optB88-vdW gives Nb$_{2}$AlScO$_{8}$ (C222, orthorhombic) (+3.6% biaxial strain parallel to (010), zero out-of-plane strain) (remark: doubtful) a directional harmonic mean hole mass ⟨1/m$_{h}$*⟩⁻¹ of 1.772 m_e.

optB88-vdW gives ordered PbS$_{0.75}$Se$_{0.25}$ (R-3m, rhombohedral) a cell volume per atom of 28 A^3/atom.

Tersoff (force field) predicts that ordered Ge$_{0.7}$Si$_{0.3}$ (R3m, rhombohedral) has a bulk modulus B$_{0}$ of 82 GPa.

GGA-PBEsol gives ordered Hf$_{0.5}$Ti$_{0.5}$B (Pmc2$_{1}$, orthorhombic) (-4.5% (001) biaxial strain) a cell volume per atom of 11 A^3/atom.

GGA-PBEsol predicts that TaHfN$_{2}$ (P-6m2, hexagonal) (under uniaxial strain of +0.5% in the [0001] direction) has a softest optical mode frequency at q = 0 (negative if unstable) of 115.7 1/cm.

GGA-PBE gives a sheet of SnZrSe$_{4}$ (biaxially strained in plane by +1.5%) a softest optical mode frequency at q = 0 (negative if unstable) of 14.65 1/cm.

MACE-MPA-0 (machine-learned potential) predicts that MnFe2Pt3Ni6 (Pmm2) (+2.4% biaxial strain in the (100) plane) has a cell volume per atom of 13 A^3/atom.

GGA-PBEsol predicts that MnP-type FeP (+2% (001) biaxial strain) (remark: not the ground state) has a longest Fe–X distance (X = first-shell neighbor) of 2.337 angstrom and an ε$_{⊥}$ (normal to the (001) plane) of -1.380 %.

Experimentally, unstrained CdTe (wurtzite, P63mc) has a = 4.57, c = 7.47 Å (298 K) and a density of 5.9 g/cm³ (300 K). GGA-PBEsol predicts that wurtzite CdTe (P6$_{3}$mc, hexagonal) (-1% (11-20) biaxial strain) has a cell length a of 4.563 angstrom, a c of 7.445 angstrom, a density of 5.877 g/cm³, a nearest-neighbor distance averaged over all atoms of 2.799 angstrom, a shortest Te–neighbor distance in the first coordination shell of 2.799 angstrom and a longest Te–X distance (X = first-shell neighbor) of 2.806 angstrom.

GGA-PBEsol gives Al$_{2}$YScO$_{6}$ (P-3m1, trigonal) a C$_{13}$ of 151.6 GPa, a C$_{33}$ of 295.1 GPa, a C$_{44}$ of 133.4 GPa, a Poisson's ratio (Voigt–Reuss–Hill average) of 0.292, a polycrystalline P-wave velocity of 8.650 km/s and a shear sound speed (polycrystalline) of 4.692 km/s.

GGA-PBEsol predicts that GeSc2Se2Te2 (I-4m2) (-0.75% biaxial strain in the (001) plane) has an E$_{strained}$ − E$_{unstrained}$ of 1.603 meV atom⁻¹ and a mean in-plane stress (negative in compression) of -1.286 GPa.

PET-OMAD-S+D3(BJ) (machine-learned potential) gives ordered Sr$_{0.5}$Ca$_{0.5}$O (P-6m2, hexagonal) a cell volume per atom of 15 A^3/atom.

GGA-PBE predicts that Al$_{2}$Sc$_{2}$YN$_{5}$ (R3m, rhombohedral) has a cell volume per atom of 11 A^3/atom.

GGA-PBEsol predicts that Al$_{3}$Co$_{2}$Sm (P6/mmm, hexagonal) (+1% (0001) biaxial strain) has a largest atomic spin magnetic moment of 5.394 μ_B and a mean in-plane stress (negative in compression) of 1.384 GPa.

rSCAN predicts that TiPt$_{6}$Si$_{2}$ (P-6, hexagonal) has a cell volume per atom of 15 A^3/atom.

PBEsol+U predicts that alpha-FeBiO$_{3}$ has a theoretical energy band gap of 2.1 eV.